DFT results

r2SCAN meta-GGA predicts that Al2Ni3Si in P-3m1 has an elastic shear modulus of 77 GPa and an elastic modulus (E) of 204 GPa.
r²SCAN+rVV10 predicts that MoSr24Si7O7N in P1 has an elastic shear modulus of 33 GPa and an elastic modulus (E) of 82 GPa.
r2SCAN meta-GGA predicts that Co4Pt3 in Cmmm has an elastic shear modulus of 94 GPa and an elastic modulus (E) of 248 GPa.
r2SCAN meta-GGA predicts that Li2SrS2 in Pnma has an elastic shear modulus of 29 GPa and an elastic modulus (E) of 72 GPa.
r2SCAN meta-GGA gives Ti5ScN4 in P-1 an elastic shear modulus of 140 GPa and an elastic modulus (E) of 339 GPa.
r2SCAN meta-GGA predicts that Mo2WB3 in Cmcm has an elastic shear modulus of 208 GPa and an elastic modulus (E) of 517 GPa.
r²SCAN+rVV10 gives ZrHfBe2Te2 in P21/m an elastic shear modulus of 40 GPa and an elastic modulus (E) of 95 GPa.
r²SCAN+rVV10 gives Mg5TeSe2S2 in I-4m2 an elastic shear modulus of 17 GPa and an elastic modulus (E) of 46 GPa.
DFT (PBEsol) predicts that lanthanum hafnate pyrochlore has an elastic shear modulus of 92 GPa and an elastic modulus (E) of 235 GPa.
DFT (PBEsol) predicts that Ca2ThB6C6 in Pbam has an elastic shear modulus of 110 GPa and an elastic modulus (E) of 271 GPa.
r2SCAN meta-GGA gives L12 Au3Pt an elastic shear modulus of 20 GPa and an elastic modulus (E) of 59 GPa.
r²SCAN+rVV10 predicts that Ni7PdGa16S32 in C2/m has an elastic shear modulus of 27 GPa and an elastic modulus (E) of 67 GPa.
DFT (PBEsol) gives Na8Ba3SrMg4P8O32 in P-3 an elastic shear modulus of 48 GPa and an elastic modulus (E) of 122 GPa.
r2SCAN meta-GGA predicts that MnCu4Sn in F-43m has an elastic shear modulus of 63 GPa and an elastic modulus (E) of 162 GPa.
r2SCAN meta-GGA predicts that SrCu4Al in Cmmm has an elastic shear modulus of 36 GPa and an elastic modulus (E) of 95 GPa.
r²SCAN+rVV10 predicts that Sn11AlPt12Te12 in P1 has an elastic shear modulus of 54 GPa and an elastic modulus (E) of 140 GPa.
r2SCAN meta-GGA gives In2TeS2 in R-3m an elastic shear modulus of 16 GPa and an elastic modulus (E) of 40 GPa.
r2SCAN meta-GGA gives Ni2Li2B in Immm an elastic shear modulus of 22 GPa and an elastic modulus (E) of 61 GPa.
r2SCAN meta-GGA gives SmCo2P2 in I4/mmm an elastic shear modulus of 105 GPa and an elastic modulus (E) of 252 GPa.
r2SCAN meta-GGA predicts that Mg2OS in Pmmn has an elastic shear modulus of 64 GPa and an elastic modulus (E) of 158 GPa.
r²SCAN+rVV10 predicts that Ni3Na2Ge5 in Ibam has an elastic shear modulus of 39 GPa and an elastic modulus (E) of 102 GPa.
r2SCAN meta-GGA predicts that Hf3B4Bi in P-6m2 has an elastic shear modulus of 117 GPa and an elastic modulus (E) of 288 GPa.
r2SCAN meta-GGA gives Rh2TiHf in I4/mmm an elastic shear modulus of 32 GPa and an elastic modulus (E) of 91 GPa.
r2SCAN meta-GGA gives Mo2Mn3CoN6 in R3m an elastic shear modulus of 123 GPa and an elastic modulus (E) of 317 GPa.